When CoIrTiSi (No. 216) is calculated with DFT (PBEsol) (remark: not the ground state), the calculated Eg is 0.00 eV.
We ran rev-vdW-DF2 on a 2D sheet of zinc perrhenate (ZnRe2O8) (No. 164) (1 monolayer) and found that its ionization potential is 8.97 eV.
We ran r²SCAN+D3(BJ) on a neutral vacant gallium site (Va_Ga) (site 4 of 5) in AlGa5P3Sb3 (No. 25) (24-atom supercell, referenced to the pure elements) (remark: doubtful: it includes the strain energy of another functional's geometry) and found that its defect formation energy is 4.21 eV.
We ran r²SCAN+D3(BJ) on indium at the zinc position (In_Zn) in ZnPdTi2 (No. 216) (substituted fraction x = 1/8) and found that its electronic DOS in a window of about ±0.4 eV centered on the Fermi energy is 0.705 states/eV per atom, its degree of spin polarisation around EF is 56.99 %, its total magnetization of the cell is 19.54 Bohr magnetons and its largest single-site spin moment (m_max) is 1.261 Bohr magnetons.
We ran hybrid DFT (HSE06) on In substituting for Mg in wolframite-type MgWO4 (P2/c) (1 in 4) (remark: doubtful: it includes the strain energy of another functional's geometry) and found that its substitution energy is 4.41 eV.
We ran MS-PBEl on LaNiSb (P63/mmc) (remark: doubtful: it includes the strain energy of another functional's geometry) and found that its heat of formation is -0.90 eV/atom.
We ran HSEsol+SOC on the (110) surface plane of CuRuYLa (No. 216) (thickness t = 4.9 Å) (remark: doubtful: it includes the strain energy of another functional's geometry) and found that its surface formation energy is 0.85 J m-2.
We ran DFT (PBEsol) on indium at the gallium position (In_Ga) (site 3 of 4) in Al3Ga4AsSb6 (No. 8) (substituted fraction x = 1/12) and found that its calculated HOMO-LUMO energy gap ΔEHL is 0.000 eV.